{"compound": "Nb2AuC(11-20) slab", "space_group": "#160", "system": "d_slab = 9.4 Å", "method": "r²SCAN", "density of states within about 0.2 eV of the Fermi level [states/eV per atom]": 0.573}
{"compound": "YTiIr2Al", "space_group": "#119", "method": "DFT-LDA", "density of states within about 0.2 eV of the Fermi level [states/eV per atom]": 0.773}
{"compound": "SrY4Rh5", "space_group": "#123", "method": "GGA-PBEsol", "remark": "doubtful", "density of states within about 0.2 eV of the Fermi level [states/eV per atom]": 0.496}
{"compound": "Ba2Pt4InSn", "space_group": "#164", "method": "HSE", "remark": "doubtful", "density of states within about 0.2 eV of the Fermi level [states/eV per atom]": 0.393}
{"compound": "RhPtGe2", "space_group": "Pmn21", "system": "(010) surface, 5.5 Å film", "method": "HSE03", "density of states within about 0.2 eV of the Fermi level [states/eV per atom]": 0.474}
{"compound": "Co3Pt2Al", "system": "(110)-oriented slab, thickness ≈ 8 Å, indexed as {110} in the underlying tetragonal cell, Ti substituted for the outermost Al", "method": "GGA-PBEsol", "density of states within about 0.2 eV of the Fermi level [states/eV per atom]": 1.280, "spin polarisation near the Fermi level [%]": -53.05, "largest spin moment on one atom [μB]": 2.046}
{"compound": "Co2AgAl3(110) slab", "space_group": "#123", "system": "d_slab = 4.0 Å", "method": "r²SCAN", "density of states within about 0.2 eV of the Fermi level [states/eV per atom]": 0.402, "spin polarisation near the Fermi level [%]": -14.04, "largest spin moment on one atom [μB]": 1.201}
{"compound": "LaRh2P2(100) slab", "space_group": "#139", "system": "d_slab = 6.2 Å", "method": "optB88-vdW", "density of states within about 0.2 eV of the Fermi level [states/eV per atom]": 0.816}
{"compound": "SrMg2Rh", "space_group": "#63", "method": "SOGGA", "density of states within about 0.2 eV of the Fermi level [states/eV per atom]": 0.501}
{"compound": "ZrNi2Si2(100) slab", "space_group": "#129", "system": "d_slab = 7.6 Å", "method": "OFR2", "density of states within about 0.2 eV of the Fermi level [states/eV per atom]": 0.589}
{"compound": "Fe3Pt2Ni", "space_group": "P4/mmm", "system": "(110) surface, 5.6 Å film", "method": "GGA-PBEsol", "density of states within about 0.2 eV of the Fermi level [states/eV per atom]": 1.040, "spin polarisation near the Fermi level [%]": -53.06, "largest spin moment on one atom [μB]": 3.216}
{"compound": "V2Ni3(100) slab", "space_group": "#63", "system": "d_slab = 12.6 Å", "method": "GGA-PBEsol", "density of states within about 0.2 eV of the Fermi level [states/eV per atom]": 1.107, "spin polarisation near the Fermi level [%]": -4.31, "largest spin moment on one atom [μB]": 0.805}
{"compound": "Mg3RhCu2(10-10) slab", "space_group": "#164", "system": "d_slab = 3.8 Å", "method": "r2SCAN+D3(BJ)-ATM", "density of states within about 0.2 eV of the Fermi level [states/eV per atom]": 0.492}
{"compound": "Ti6CuTe2", "system": "(10-10) film, about 12 Å thick (on the ordered crystal's own axes)", "method": "GGA-PBEsol", "remark": "doubtful: the cells may be in different spin or electronic states, so their differences needn't come from the stated change", "density of states within about 0.2 eV of the Fermi level [states/eV per atom]": 1.447}
{"compound": "La2Ru2Al(100) slab", "space_group": "#71", "system": "d_slab = 4.0 Å", "method": "r²SCAN", "density of states within about 0.2 eV of the Fermi level [states/eV per atom]": 0.720}
{"compound": "MAX-phase Ti2GaC(10-10) slab", "system": "d_slab = 7.9 Å", "method": "GGA-PBEsol", "remark": "doubtful", "density of states within about 0.2 eV of the Fermi level [states/eV per atom]": 0.652}